First-principles data

When C8H20I4N2O2Pb in C2/c is calculated with DFT-HSE06, the computed minimum direct band gap is 2.49 eV, the computed band-gap energy (incl. SOC) is 1.52 eV and the computed direct gap E_g,dir with spin-orbit coupling included is 1.52 eV.
We ran DFT-HSE06 on RbCu2MnCl8 in P-1 and found that its computed minimum direct band gap is 1.70 eV.